Compound  Space group  Case  Functional  Remark  Result
Tl11HgNb4S16  I-4m2  -  r2SCAN  -  maximum spin magnetic moment on a single atom 0.334 μB
Ti6Sn2O  P-3m1  neutral oxygen interstitial (O_i), 27-atom cell, from the pure elements  HSE06  doubtful: it includes the strain energy of another functional's geometry  E_f -3.21 eV